Calculated properties

Ba2Ga3Si2 in C2/m
functional: r2SCAN
mean atoms-in-molecules (AIM) charge on Ba: 1.19 e
mean atoms-in-molecules (AIM) charge on Ga: -0.33 e
mean atoms-in-molecules (AIM) charge on Si: -0.70 e

Na2H2Te in C2/c
functional: HSE06
theoretical band gap E_g: 3.7 eV

MgFeSn4 in I4/mcm
functional: r2SCAN
largest spin magnetic moment in an atom-centered sphere: 2.48 Bohr magnetons

aluminum oxychloride in Pca21
functional: r2SCAN+rVV10
pressure coefficient of the band gap dE_g/dP: 38.4 meV/GPa
theoretical ∂E_g/∂(ln V): -0.82 eV
theoretical direct-gap volume deformation potential a_V: -0.82 eV
bulk modulus B: 21.3 GPa

Sc3Pt4In4 in Immm
functional: r2SCAN
absorption cross section per particle volume (C_abs/V) for a small sphere immersed in water, 400 to 700 nm: 20 μm²/μm³
absorption cross section per particle volume (C_abs/V) for a small sphere immersed in water, 700 to 1350 nm: 4.1 μm²/μm³

ScV4Al8 in I4/mmm
functional: r2SCAN
size of the V NMR quadrupolar coupling C_Q: 6.89 MHz
V NQR frequency ν_NQR (highest line): 1.47 MHz

(NH4)2TeBr6 in Fm-3m
functional: r2SCAN+rVV10
minimum N–H interatomic distance: 1.03 angstrom
minimum Te–Br interatomic distance: 2.70 angstrom

NiMnIn2O6 in P21/c
functional: HSE06
theoretical band gap E_g: 2.7 eV

ThRh3 in Pm-3m
functional: r2SCAN
interband imaginary permittivity ε″ at 0.5 eV: 17
interband imaginary permittivity ε″ at 0.75 eV: 42
interband imaginary permittivity ε″ at 1 eV: 33
interband imaginary permittivity ε″ at 1.25 eV: 36
interband imaginary permittivity ε″ at 1.5 eV: 52
interband imaginary permittivity ε″ at 2 eV: 16

SrNi2Fe(PO4)3 in Imma
functional: HSE06
theoretical band gap E_g: 3.4 eV

La2Ag3In in Fmmm
functional: r2SCAN
heat of formation: -0.4 eV per atom

Y3Au4Sn2Si2 in Immm
functional: r2SCAN
mean atoms-in-molecules (AIM) charge on Y: 1.73 e
mean atoms-in-molecules (AIM) charge on Au: -1.15 e
mean atoms-in-molecules (AIM) charge on Sn: 0.12 e
mean atoms-in-molecules (AIM) charge on Si: -0.41 e

BiNiO(AsO4) in P-1
functional: r2SCAN+U
antiferromagnetic-to-paramagnetic transition temperature: 9.8 K
mean-field critical temperature: 16 K
Curie–Weiss temperature: -14 K
width of the magnon spectrum: 4.4 meV
highest magnon speed: 2.8 km s⁻¹
minimum magnon velocity v_min: 0.64 km s⁻¹

Ca2PtInO6 in P21/c
functional: r2SCAN
elastic tensor component C46: 1.6 GPa

TlCaUCl6 in P-31c
functional: r2SCAN+U shifted to the HSE06 gap
refractive index extrapolated to infinite wavelength: 1.74
high-frequency dielectric constant: 3.04
refractive index at a wavelength of 589 nm: 1.79
optical birefringence (λ → ∞): 0.022
optical anisotropy Δn (589 nm): 0.025
Abbe value: 19

Y2CuB2 in Cmmm
functional: r2SCAN
interband imaginary permittivity ε″ at 0.5 eV: 49
interband imaginary permittivity ε″ at 0.75 eV: 18
interband imaginary permittivity ε″ at 1 eV: 15
interband imaginary permittivity ε″ at 1.25 eV: 12
interband imaginary permittivity ε″ at 1.5 eV: 8.3
interband imaginary permittivity ε″ at 2 eV: 7.1

Zr2Zn3Ga3 in Pmmm
functional: r2SCAN
elastic tensor component C11: 212 GPa
elastic tensor component C12: 60.9 GPa
elastic tensor component C13: 67.2 GPa
elastic tensor component C22: 207 GPa
elastic tensor component C23: 62.9 GPa
elastic tensor component C33: 216 GPa

Ca2InSn in P21/m
functional: r2SCAN
ρ × λ (worst axis): 101 ×10⁻¹⁶ Ω m²

BiCu2F8 in I422
functional: HSE06
magnitude of the largest Cu magnetic moment within atomic spheres: 0.62 Bohr magnetons

MnIn2CrO6 in P1
functional: r2SCAN+U
mean atoms-in-molecules (AIM) charge on Mn: 1.83 e
mean atoms-in-molecules (AIM) charge on In: 1.96 e
mean atoms-in-molecules (AIM) charge on Cr: 1.88 e
mean atoms-in-molecules (AIM) charge on O: -1.27 e

Tl3V5O14 in P31m
functional: r2SCAN
valence-band hole effective mass within the ab plane: 4.6 mₑ
effective mass of holes in the c direction: 1.2 mₑ

Co3Ni4Rh2 in C2/m
functional: r2SCAN
mean atomic volume: 12 A^3/atom

antimony selenobromide in Pnma
functional: r2SCAN+rVV10
K_0: 22 GPa

Sr9Ge3N2 in P-3m1
functional: r2SCAN
ρ × λ (worst axis): 50.4 ×10⁻¹⁶ Ω m²
degree of spin polarization of the current: -11 %

RbH2BrF8 in C2/m
functional: r2SCAN
mean atoms-in-molecules (AIM) charge on Rb: 0.94 e
mean atoms-in-molecules (AIM) charge on H: 0.75 e
mean atoms-in-molecules (AIM) charge on Br: 2.42 e
mean atoms-in-molecules (AIM) charge on F: -0.61 e

PbMgPuO6 in P-31c
functional: r2SCAN
Fermi-level density of states: 0.22 per eV per atom

BaMoO3(SeO3) in P21/c
functional: r2SCAN shifted to the HSE06 gap
refractive index extrapolated to infinite wavelength: 2.02
high-frequency dielectric constant: 4.07
refractive index at a wavelength of 589 nm: 2.07
optical birefringence (λ → ∞): 0.187
optical anisotropy Δn (589 nm): 0.208
Abbe value: 27

HgBiAs in R3m
functional: HSE06
theoretical band-gap energy (incl. SOC): 0.00 eV

HoMnB4 in Pbam
functional: r2SCAN
distance between nearest boron atoms: 1.71 angstrom
minimum Mn–B interatomic distance: 2.22 angstrom
minimum Ho–B interatomic distance: 2.57 angstrom

C7H7CoNO6 in C2/c
functional: r2SCAN+rVV10
N 2p orbital occupancy per atom: 3.2
N 2p-band center vs. VBM (occupied states): -5.37 eV
H 1s orbital occupancy per atom: 0.5
H 1s-band center vs. VBM (occupied states): -7.74 eV
Co 3d orbital occupancy per atom: 7.2
Co 3d-band center vs. VBM (occupied states): -1.79 eV

IrAuZn2 in Cmmm
functional: r2SCAN
ρ × λ (worst axis): 22.8 ×10⁻¹⁶ Ω m²

Sr3SbI3 in Pm-3m
functional: r2SCAN+rVV10 shifted to the HSE06 gap
refractive index extrapolated to infinite wavelength: 2.24
high-frequency dielectric constant: 5.00
refractive index at a wavelength of 589 nm: 2.62
photon energy at which the direct absorption coefficient reaches 1 μm⁻¹: 1.93 eV
theoretical excess of the optical onset over the energy gap: 0.01 eV
photon energy at which the direct absorption coefficient reaches 10 μm⁻¹: 2.44 eV